{"formula": "triclinic C13H14Cl2N2O2RuS", "sg": "P-1, triclinic", "xc": "r2SCAN+rVV10", "closest Ru–Cl contact distance [angstrom]": 2.39}
{"formula": "KPbPSe4", "sg": "P21/m", "xc": "r2SCAN+rVV10", "closest P–Se contact distance [angstrom]": 2.20, "closest Pb–Se contact distance [angstrom]": 3.04, "closest K–Se contact distance [angstrom]": 3.36}
{"formula": "orthorhombic ZnBrCl", "sg": "Cmc2_1, orthorhombic", "xc": "r2SCAN+rVV10", "closest Zn–Cl contact distance [angstrom]": 2.27, "closest Zn–Br contact distance [angstrom]": 2.41}
{"formula": "monoclinic Sr3ZnAl3", "sg": "C2/m, monoclinic", "xc": "DFT-r2SCAN", "closest Zn–Al contact distance [angstrom]": 2.59, "Al–Al nearest-neighbor distance [angstrom]": 2.78, "closest Sr–Zn contact distance [angstrom]": 3.28, "closest Sr–Al contact distance [angstrom]": 3.35}
{"formula": "CsK(NO3)2", "sg": "C2/c", "xc": "DFT-r2SCAN", "closest N–O contact distance [angstrom]": 1.25, "closest K–O contact distance [angstrom]": 2.73, "closest Cs–O contact distance [angstrom]": 3.10}
{"formula": "tetragonal Rh2AgZn3", "sg": "P4/mmm, tetragonal", "xc": "DFT-r2SCAN", "closest Rh–Zn contact distance [angstrom]": 2.54, "closest Ag–Zn contact distance [angstrom]": 2.74}
{"formula": "rhombohedral Mg4PdAgAu2", "sg": "R-3m, rhombohedral", "xc": "DFT-r2SCAN", "closest Mg–Pd contact distance [angstrom]": 2.76, "closest Mg–Au contact distance [angstrom]": 2.77, "closest Mg–Ag contact distance [angstrom]": 2.83}
{"formula": "AgAuCl2", "sg": "C2/m", "xc": "r2SCAN+rVV10", "closest Au–Cl contact distance [angstrom]": 2.29, "closest Ag–Cl contact distance [angstrom]": 2.69}
{"formula": "La8PtSn2", "sg": "C2/m", "xc": "DFT-r2SCAN", "closest La–Pt contact distance [angstrom]": 3.06, "closest La–Sn contact distance [angstrom]": 3.32}
{"formula": "tetragonal Zr2Ni9Al", "sg": "P4/mmm, tetragonal", "xc": "DFT-r2SCAN", "closest Ni–Al contact distance [angstrom]": 2.47, "Ni–Ni nearest-neighbor distance [angstrom]": 2.47, "closest Zr–Ni contact distance [angstrom]": 2.60}
{"formula": "rhombohedral K2Pd(IO3)6", "sg": "R-3, rhombohedral", "xc": "DFT-r2SCAN", "closest I–O contact distance [angstrom]": 1.81, "closest Pd–O contact distance [angstrom]": 2.00, "closest K–O contact distance [angstrom]": 2.77}
{"formula": "orthorhombic Y2BeO4", "sg": "Pnma, orthorhombic", "xc": "DFT-r2SCAN", "closest Be–O contact distance [angstrom]": 1.53, "closest Y–O contact distance [angstrom]": 2.21}
{"formula": "monoclinic KLiPbCl4", "sg": "P2_1/m, monoclinic", "xc": "r2SCAN+rVV10", "closest Li–Cl contact distance [angstrom]": 2.27, "closest Pb–Cl contact distance [angstrom]": 2.85, "closest K–Cl contact distance [angstrom]": 3.05}
{"formula": "cubic Mn3FeN", "sg": "Pm-3m, cubic", "xc": "DFT-r2SCAN", "closest Mn–N contact distance [angstrom]": 1.96, "closest Mn–Fe contact distance [angstrom]": 2.77}
{"formula": "C18H32Cl2N2O4", "sg": "P-1", "xc": "r2SCAN+rVV10", "closest H–N contact distance [angstrom]": 1.05, "closest C–H contact distance [angstrom]": 1.09, "closest C–O contact distance [angstrom]": 1.24, "C–C nearest-neighbor distance [angstrom]": 1.40, "closest C–Cl contact distance [angstrom]": 1.74}
{"formula": "triclinic Y3Fe2Ru4", "sg": "P-1, triclinic", "xc": "DFT-r2SCAN", "closest Fe–Ru contact distance [angstrom]": 2.58, "Fe–Fe nearest-neighbor distance [angstrom]": 2.60, "closest Y–Ru contact distance [angstrom]": 3.01}
{"formula": "AgHf4N3", "sg": "R-3m", "xc": "DFT-r2SCAN", "closest Hf–N contact distance [angstrom]": 2.22, "closest Ag–Hf contact distance [angstrom]": 2.98}
{"formula": "monoclinic Ba16Pt3Ag5", "sg": "Cm, monoclinic", "xc": "DFT-r2SCAN", "closest Ba–Pt contact distance [angstrom]": 3.12, "closest Ba–Ag contact distance [angstrom]": 3.31}
{"formula": "LaNiSb2", "sg": "P4/nmm", "xc": "DFT-r2SCAN", "closest Ni–Sb contact distance [angstrom]": 2.54, "Sb–Sb nearest-neighbor distance [angstrom]": 3.13, "closest La–Ni contact distance [angstrom]": 3.30}
{"formula": "tetragonal Y2ZrPt2", "sg": "P4/mbm, tetragonal", "xc": "DFT-r2SCAN", "closest Zr–Pt contact distance [angstrom]": 2.73, "closest Y–Pt contact distance [angstrom]": 2.96}
{"formula": "Y2PS", "sg": "R-3m", "xc": "DFT-r2SCAN", "closest Y–P contact distance [angstrom]": 2.77, "closest Y–S contact distance [angstrom]": 2.84}
{"formula": "tetragonal Ca2AuAl7", "sg": "P-4m2, tetragonal", "xc": "DFT-r2SCAN", "Al–Al nearest-neighbor distance [angstrom]": 2.56, "closest Au–Al contact distance [angstrom]": 2.61, "closest Ca–Al contact distance [angstrom]": 3.25}
{"formula": "BaPdHfSe3", "sg": "Cmcm", "xc": "DFT-r2SCAN", "closest Pd–Se contact distance [angstrom]": 2.51, "closest Hf–Se contact distance [angstrom]": 2.75, "closest Ba–Se contact distance [angstrom]": 3.23}
{"formula": "hexagonal SrPtTe", "sg": "P6_3/mmc, hexagonal", "xc": "r2SCAN+rVV10", "closest Pt–Te contact distance [angstrom]": 2.65, "closest Sr–Pt contact distance [angstrom]": 3.41}